First-principles data

isolated Cr(ads) at step B (triangular microfacet) of Ir(111) was studied in transition-state theory on PBEsol with r2SCAN+rVV10's prefactor (remark: the same calculation in r2SCAN+rVV10 missed its lab check on barriers), where its rate per path of descending the step by a hop (25 °C) equals 4.9e+06 s⁻¹, its rate per path of descending the step by a hop (100 °C) equals 6.7e+07 s⁻¹, its rate per path of descending the step by a hop (250 °C) equals 1.3e+09 s⁻¹ and its rate per path of descending the step by a hop (400 °C) equals 6.8e+09 s⁻¹. CaTiO$_3$ (perovskite, 8 f.u. cell, 1 Cd in place of Ca) (no residual stress, S.G. Pm) was studied in GGA-PBEsol (remark: not checked against measurements), where its lowest zone-center optical phonon (40-atom cell, no LO-TO splitting) equals 71 cm-1 and its highest zone-center optical phonon (40-atom cell, no LO-TO splitting) equals 795 cm-1. Within HISS, an As vacancy complexed with a Se dopant on an As site (VAs–SeAs) in ZB gallium arsenide (total magnetic moment 1 μB for q = +1 and 0 μB for q = 0) (remark: one charge is never the lowest (negative U); such values missed their lab check) is found to have a vertical emission energy if radiative (electron capture at charge +1) of 0.62 eV and a vertical photoionization energy (hole release from charge +1) of 1.10 eV. Within RPBE//r2SCAN+rVV10, the ligand transfer F* + SiCl2(CH3)2 → Cl* + SiFCl(CH3)2, which hands Cl to a top Hf atom (originally bonded to 6 F) on amorphous HfOF2 (1.39 nm² cell) (remark: not checked against measurements; one site of one small amorphous model) is found to have an adsorption energy before reaction (negative if bound) of 0.13 eV, a reaction energy (from the separated reactants to the separated products) of -0.11 eV, a reaction energy (from the separated reactants to the adsorbed products, before desorption) of 0.31 eV and a desorption energy of the gaseous product of -0.42 eV. Within r2SCAN+rVV10, a gain peak (mostly the antisymmetric C-H stretch of CH3 bonded to C; the lower in wavenumber of 2 such) in the infrared difference spectrum (after less before, reacting groups only, field normal to the surface, 20 cm-1 line width) of the step Si-H* + Hf(MeCp)2Me(OMe) → Si-Hf(MeCp)2(OMe)* + CH4 on Si(100)-(2×1), with one H on each dimer atom (1.2 nm² cell) (remark: the product may have lower forms) is found to have a harmonic wavenumber of 3076 cm-1. Within PBEsol ΔSCF on r2SCAN+rVV10 geometries, a surface In atom (bonded to 5 O, and to Cl of the adsorbate; 1.0 Å below the adsorbate-free surface's top heavy atom; one of 2 alike) beside reacted TaCl5 (split into Cl4Ta (on In and O) and Cl (on In)) on bare bixbyite In2O3(111) (coverage 0.56 per nm²) (remark: its lab check passed, but had no case like this; its calibration, in a metal, may not carry over; other products may be lower) is found to have a core-level In 3d5/2 binding energy (from the vacuum level of the adsorbate-free surface, calibrated to one measured line) of 449.38 eV. Within DD-RSH-CAM, Er on Al's site in AlSb [F-43m] (remark: a further charge may be stable) is found to have an only stable charge of 0.00 e. Ru(CH$_2$CHCHCH$_2$)(CO)$_2$ + CH$_3$CH$_2$I → Ru(CH$_2$CHCHCH$_2$)(C$_2$H$_5$)I(CO)$_2$ (gas phase, oxidative addition) was studied in ωB97M-V//ωB97X-D3(BJ), where its Eckart tunneling factor at the highest transition state (100 °C) equals 1.1, its Eckart tunneling factor at the highest transition state (200 °C) equals 1.1, its Eckart tunneling factor at the highest transition state (300 °C) equals 1.1 and its Eckart tunneling factor at the highest transition state (400 °C) equals 1. *Al(CH$_3$)$_3$ → *Al(CH$_3$)$_2$ + *CH$_3$ on Mo(321) (CH$_3$ precoverage 7.2 nm⁻²) (in-plane cell area 1.11 nm²) was studied in optB88-vdW//rev-vdW-DF2 (remark: the same calculation in rev-vdW-DF2 missed its lab check on clean surfaces' barriers; it may split as it lands; the saddle has no imaginary mode on a rigid slab; the layer rearranges into a higher form than its reference, and a lower one may exist; the search may have missed a lower arrangement of the layer), where its activation barrier from the adsorbed reactant equals 1.01 eV. Within rev-vdW-DF2, the band of the C-C stretch of CH bonded to two C (mixed with the Si-C stretch of C bonded to two C and Si; bend of CH bonded to two C; the 3rd highest in wavenumber of 3 such; one mode per cell) at the reacting site after the step N-H* + SiPh(OMe)3 → N-SiPh(OMe)2* + MeOH on β-Si3N4(0001) with 6.0 NH2 and 6.0 NH per nm² (1.5 nm² cell) (remark: the product may have lower forms) is found to have a mean length of the stretching bonds of 1.404 Å. diffusion of the Si self-interstitial along the coincidence interface of Si-terminated NiSi2(111) with Ti-terminated TiN(111) (surface cell ratio 7:12, misorientation 10.9°, ε1 = -2.8% and ε2 = -2.8% in TiN) was studied in RPBE (remark: the same calculation in r2SCAN missed its lab check; an idealized interface; a path might leave an antisite behind), where its migration barrier (along [-101]) equals 1.49 eV and its migration barrier (along [1-21]) equals 1.49 eV. The band of the scissor of CH2 bonded to O and Ru (one mode per cell) at the reacting site after the step OMe* → H2C=O* + H* (earlier: OMe is adsorbed alone) on clean (0001) surface of ruthenium (in-plane cell area of 1.0 nm²) was studied in rev-vdW-DF2 (remark: such values missed their lab check in r2SCAN+rVV10; the product may have lower forms), where its harmonic wavenumber equals 1398 cm-1. Within r2SCAN+rVV10, the reaction Si-H + HBr → Si-Br + H2 of one molecule with one Si-H bond in hydrogenated a-SiC containing 42 atom % H (Si$_{40}$C$_{44}$H$_{60}$ supercell) (at one 1.5 Å bond picked for a low transition state, with the attacked Si bonded to 1 H and 3 C, and the leaving H to 1 Si, with the molecule beside it, before it reacts) (remark: the glass is a bond-switching model) is found to have a distance from the attacked Si to the leaving H of 1.53 Å, a distance from the attacked Si to the molecule's Br of 3.82 Å, a distance from the molecule's Br to the transferred H of 1.47 Å and a distance from the leaving H to the transferred H of 1.43 Å. Au substituting for Ge at the 30° Shockley partial in cubic germanium [Fd$\bar{3}$m, No. 227] (Burgers vector 1/6⟨112⟩, line along ⟨110⟩, glide plane (111), core structure: glide set, with its core atoms paired along the line, one defect per 16.1 Å of line) was studied in r²SCAN (remark: not checked against measurements), where its transition level above the bulk valence band (+1/0, in the bulk) equals 0.05 eV and its transition level above the bulk valence band (0/-1, in the bulk) equals 0.14 eV. Within DD-r2SCAN, an As dopant on an O site (AsO) in baddeleyite (zirconia) (3-fold Zr-coordinated O site, mean distance 2.09 Å, total magnetic moment 0 μB for q = +1 and 1 μB for q = 0, metastable configuration for q = +1) (remark: it has rearranged away from the named sites; a lower electronic state was found; one charge is never the lowest (negative U); the host also self-traps holes; such values missed their lab check) is found to have a vertical emission energy if radiative (hole capture at charge 0) of 2.16 eV and a vertical photoionization energy (hole release from charge +1) of 5.59 eV. Within r²SCAN, polar orthorhombic (Pca21) HfO$_2$ with Sr on 6.25% of the cation sites and Ta on 12.5% of the cation sites (zero stress, single Hf$_{26}$Ta$_4$Sr$_2$O$_{64}$ SQS cell, homogeneous polarization switching with polar and spacer layers interchanged) (remark: the same calculation in r2SCAN+rVV10 missed its lab check; real films switch at far lower fields) is found to have an intrinsic coercive field from the path's steepest slope (forward) of 10.1 MV/cm and an intrinsic coercive field from the path's steepest slope (backward) of 14.5 MV/cm. Within DD-PBE0, Cl on O's site in amorphous In-Zn oxide (In:Zn = 5:1) (at an O site originally bonded to Zn at 1.93 Å, In at 2.10 Å, In at 2.14 Å) (remark: a learned potential made the glass; not checked against measurements; one site in one model; a lower form exists) is found to have a Fermi level, counted upwards from the conduction band minimum, at which the ion takes two electrons and parts into a neutral O vacancy and a distant ion (charge +1) of 0.60 eV. an interfacial N dangling bond backed by two Ga and one Al, with F added, in Si$_3$N$_4$ on the polar faces of Al$_{0.25}$Ga$_{0.75}$N (Si$_3$N$_4$/Al$_{0.25}$Ga$_{0.75}$N interface 2, nitrogen-polar (000$\bar{1}$) orientation of the Al$_{0.25}$Ga$_{0.75}$N, 1.0 Å into the Al$_{0.25}$Ga$_{0.75}$N) was studied in HSE (remark: one site in one model; a nearby site is lower; a lower state of another sort isn't counted; the site was built around H, so may be tight; a lower structure may be missing; the passivant doesn't stay bonded at the defect; the defect moves or rebonds away from this site; its depth differs with its charge; not checked against measurements), where its binding energy (positive if bound) relative to a free F atom (charge 0 before and after) equals 3.47 eV. Within r²SCAN, an O atom (neighbours Ga at 1.93 Å (which has 4 O), Ga at 2.01 Å (4 O), Zn at 2.10 Å (4 O), Zn at 2.12 Å (4 O); 2.54 Å from the defect) at an O vacancy (charge +2; the missing O was bonded to 2 Ga and 1 Zn; nearest metals Ga at 2.0 Å, Ga at 2.4 Å, Zn at 2.9 Å, Ga at 3.0 Å and Zn at 3.7 Å) in amorphous Ga-Zn oxide (Ga:Zn = 2:1) (remark: not checked against measurements; a learned potential made the glass; includes a lasting rearrangement of the glass; without the cell's charged background, about 0.2 eV higher per unit of positive charge; with the core hole its sign may differ) is found to have an initial-state O 1s binding-energy shift (relative to its element's mean in the defect-free film) of 1.41 eV and an initial-state O 1s binding-energy shift (relative to the same atom without the defect) of 0.91 eV. the ligand-exchange pathway from GeCl$_4$ + GeH$_4$ to GeHCl$_3$ + GeH$_3$Cl in the gas phase was studied in PBE0-D3(BJ)//ωB97X-D3(BJ) (remark: not checked against measurements), where its activation enthalpy at 298 K (from separated reactants, singlet path) equals 167.5 kJ/mol. A Zn atom (bonded to 4 O; 3.60 Å from the defect) at an O vacancy (charge +2; the missing O was bonded to 3 In and 1 Ga; nearest metals In at 2.0 Å, In at 2.2 Å, Ga at 2.4 Å, In at 2.8 Å and Zn at 3.6 Å) in low-density a-InGaZnO$_4$ model with ρ = 4.75 g·cm⁻³ was studied in r²SCAN (remark: not checked against measurements; a learned potential made the glass; includes a lasting rearrangement of the glass; without the cell's charged background, about 0.2 eV higher per unit of positive charge; with the core hole its sign may differ), where its initial-state Zn 1s binding-energy shift (relative to its element's mean in the defect-free film) equals 0.50 eV and its initial-state Zn 1s binding-energy shift (relative to the same atom without the defect) equals 0.32 eV. Within r2SCAN+rVV10, a dangling bond on an As atom bonded to one Al, one Ga and one In, near the interface of Al$_2$O$_3$ with As-terminated In$_{0.5}$Ga$_{0.5}$As(001) (1.1 Å into the In0.5Ga0.5As from interface 1, the upper As-terminated (001) face of In0.5Ga0.5As against Al2O3, total charge 0, reaction: among the atoms of As-H + HF, a step that breaks As-H, Al-O and F-H and forms As-As, O-Al, O-Al, Al-O, Al-O and H-H) (remark: one path at one site in one model; an end point may not be fully relaxed; may include a change elsewhere in the stack; not checked against measurements) is found to have a reaction energy (final less initial state) of -1.50 eV. interstitial O near the interface of amorphous Al2O3 on amorphous InGa3Zn2O8 (2.4 Å into the amorphous Al2O3 from interface 1, bonded to 3 Al + 1 O at charge 0, bonded to 4 Al at charge -2) was studied in HSE (remark: one site in one model; a metastable level; this method missed its lab check), where its transition level above valence band of amorphous Al2O3 (-1/-2) equals 1.76 eV and its transition level below conduction band of amorphous Al2O3 (-1/-2) equals 3.67 eV. Within r²SCAN, oxygen vacancy near the HfSiO$_4$/Si(001) interface (2.7 Å into the amorphous HfSiO4 from interface 1, the upper (001) face of Si against HfSiO4, total charge 0, reaction: the O vacancy + H2 → 2 H on its cations) (remark: one path at one site in one model; the end differs between HSE06 and r2SCAN; not checked against measurements) is found to have an energy of the final state relative to the neutral site alone and H2 in the gas of -0.36 eV. N on B's site next to interstitial H in h-BN [P63/mmc] (at the measured lattice, charge -2, spin 1/2, about C1 symmetry, nucleus: H with 1 N at 1.05 Å, part of the defect, 2.74 Å from the atom with the most spin) was studied in DD-PBE0 on HSE06 geometries, where its isotropic ¹H hyperfine coupling a equals -2.03 MHz, its axial ¹H hyperfine coupling b (A∥ = a + 2b) equals 7.68 MHz and its net spin on the atom (in its Voronoi cell) equals 0.019 electrons. Within r2SCAN molecular dynamics, one impact of a neutral 5 eV H atom on uncovered ($\bar{1}$11) face of HfO$_2$ in the monoclinic phase (incidence: normal, impact parameters: 0.80 Å (O, 1.2 Å deep) and 1.59 Å (Hf, 1.2 Å deep), slab temperature: 0 K, depth origin: topmost host atom, positive downward) (remark: the total energy wasn't well conserved; one trajectory, not a mean) is found to have a gain in potential energy (at 0.3 fs) of -0.05 eV, a gain in potential energy (at 2.3 fs) of -0.10 eV, a gain in potential energy (at 4.3 fs) of -0.13 eV, a gain in potential energy (at 6.3 fs) of 0.07 eV, a gain in potential energy (at 8.5 fs) of 1.00 eV and a gain in potential energy (at 11.7 fs) of 2.98 eV. A Sn dopant on an Y site (SnY) in cubic yttrium oxide [Ia$\bar{3}$, No. 206] (charge -2, spin 1/2, on the Y site with 6 O at a mean 2.28 Å, about C3 symmetry, nucleus: O with 3 Y at 2.16 to 2.26 Å, 2.84 Å from the atom with the most spin, mean of 3 alike) was studied in r2SCAN on HSE06 geometries (remark: this charge is never the stable one), where its quadrupole coupling eQVzz/h of ¹⁷O equals -1.60 MHz and its net spin on the atom (in its Voronoi cell) equals 0.042 electrons. the reaction Al(MeCp)I* → Al(MeCp)* + I* on Al-terminated D023-ZrAl3(110) was studied in harmonic transition-state theory on RPBE//rev-vdW-DF2 (remark: no saddle was found on the path), where its log10 of the backward rate constant in s⁻¹ (300 °C, per site at unit coverages) equals 9.6. A Mn dopant on a Cd site (MnCd) in hexagonal cadmium selenide (using elemental reference phases for the atomic chemical potentials) was studied in r2SCAN+rVV10 with HSE06 band edges (remark: not checked against measurements), where its formation energy with Fermi level in mid gap equals -0.42 eV and its most stable charge with Fermi level in mid gap equals 0.00 e. N bound to a monovacancy in hexagonal osmium [P6$_3$/mmc, No. 194] (nitrogen with 3 Os in its first coordination shell) was studied in PBEsol on rescaled r2SCAN geometries (remark: not checked against measurements), where its binding energy of interstitial N to the vacancy (positive if they attract, without zero-point energy) equals 2.30 eV and its binding energy of interstitial N to the vacancy (positive if they attract, with zero-point energy from r2SCAN) equals 2.35 eV. the gas-phase abstraction Ta(CH3)3Cl2 + CH3 → Ta(CH3)3Cl + CH3Cl was studied in PBE0-D3(BJ)//ωB97X-D3(BJ) (remark: the same calculation in ωB97M-V missed its lab check on activation energies; the saddle lies below the separated products; strong spin-orbit coupling is left out), where its activation enthalpy at 298 K (from separated reactants, doublet path) equals 66.2 kJ/mol. Within B3LYP-D4/C-PCM, the third transition state in the aqueous cleavage of the Si-As bond of SiH2(OH)-AsH2 (a cluster model of arsenic-doped silicon) by NH2O⁻ (3 further explicit waters, etchant at 1 mol/L, associative path; at this point: H transfer) is found to have a Si-As distance (bond to the leaving group) of 4.079 Å and a magnitude of the imaginary frequency of 1189 cm-1.